First-principles data

Compound; Symmetry; Functional; V/N [Å3/atom]
Al₂BiTe₄; I4/m, No. 87; r²SCAN+rVV10; 33.1
CuInMnSe₃; Cm, No. 8; r²SCAN+rVV10; 24.3
IrPt₁₂Rh₃; P4/mmm, No. 123; DFT (r2SCAN); 14.9
CS₅Zr₄; C2/m, No. 12; DFT (r2SCAN); 19.5
CuNi₈Y₃; R3m, No. 160; DFT (r2SCAN); 14.2
Li2NiBr4; Cmmm; r²SCAN+U; 22.6
B₂OsTa₂; P4/mnc, No. 128; DFT (r2SCAN); 11.9
H₂PdZr₂; I4/mmm, No. 139; DFT (r2SCAN); 12.9
C₃Sc₂W₄Zn₃; C2/c, No. 15; DFT (r2SCAN); 13.8
CeCr₂K₃O₈; Cm, No. 8; r²SCAN+U; 16.4
HfRuAl3; Pm-3m; DFT (r2SCAN); 16.1
Ag₆Al₂Zn; C2/c, No. 15; DFT (r2SCAN); 16.4
CuMoPd₆; P4/mmm, No. 123; DFT (r2SCAN); 14.5
In₄MgPt; Cmcm, No. 63; DFT (r2SCAN); 22.7
C₂₀H₁₂O₅W; P-1, No. 2; r²SCAN+rVV10; 11.0
C₂MgSc₄Te; P-6m2, No. 187; DFT (r2SCAN); 19.0